Crystal	Case	Functional	Remark	Result
gaseous AgCl(CO)	name: carbonylchlorosilver	binary-encounter-Bethe (BEB) theory on Hartree-Fock orbitals with an ωB97M-V threshold	not checked against measurements; Hartree-Fock's electronic state may differ from DFT's	peak electron-impact TICS 10.7 Å²; energy of the electron-impact ionisation cross-section maximum 80 eV
the reaction SiClCH3* → SiCH3* + Cl* on Si-terminated hexagonal MoSi2(10-11)	-	harmonic transition-state theory on RPBE//rev-vdW-DF2	the saddle has no imaginary mode on a rigid slab; the surface itself rearranges	lg(k_fwd/s⁻¹) at 200 °C 7.7; lg(k_fwd/s⁻¹) at 300 °C 8.5; lg(k_fwd/s⁻¹) at 400 °C 9.0; base-10 logarithm of the per-site reverse rate constant in s⁻¹ at 300 °C and unit coverages 5.3